First-principles data

## monoclinic Sc4Y3N7 (space group #12)
r²SCAN results
lattice constant a: 10.97 Å
lattice constant b: 3.316 Å
lattice constant c: 9.922 Å

## BC8 Si, substitutional aluminum, 1 in 32
r²SCAN results
lattice constant a: 6.650 Å
mean distance from the doped site to its 4 nearest neighbours: 2.473 Å
change in volume per atom: 0.319 %

## trigonal SrZn2N2 (space group #164)
r²SCAN results
lattice constant a: 3.534 Å
lattice constant c: 6.235 Å
density: 6.066 g/cm³
mean distance to the nearest neighbour: 2.234 Å
shortest distance between two atoms: 2.124 Å

## In2SeS (space group P-3m1)
PBE+D3(BJ) results
lattice constant a: 3.953 Å
lattice constant c: 16.41 Å
density: 5.095 g/cm³
mean distance to the nearest neighbour: 2.595 Å
mean spacing of the layers: 8.207 Å

## monoclinic In3Ga2AlP6 (space group #8)
r²SCAN results
lattice constant a: 13.36 Å
lattice constant b: 4.014 Å
lattice constant c: 11.36 Å

## α-Si3N4 (space group #159), sulfur atom occupying a nitrogen lattice site (site 1 of 4), 1 in 16
GGA-PBEsol results
lattice constant a: 7.864 Å
lattice constant c: 5.705 Å
mean distance from the doped site to its 3 nearest neighbours: 2.091 Å
change in volume per atom: 4.689 %

## trigonal CrFe2 (space group #164)
GGA-PBEsol results
lattice constant a: 3.958 Å
lattice constant c: 2.401 Å
density: 8.347 g/cm³
mean distance to the nearest neighbour: 2.401 Å
shortest distance between two atoms: 2.401 Å

## hexagonal RbC8 (space group #191)
GGA-PBE results
lattice constant a: 4.974 Å
lattice constant c: 5.841 Å
density: 2.408 g/cm³
mean distance to the nearest neighbour: 1.638 Å
shortest distance between two atoms: 1.436 Å